First-principles data

Co2 Ni3 U1 [R3m, #160] was studied in r2SCAN, where its G-modulus equals 84 GPa and its Young's modulus equals 217 GPa.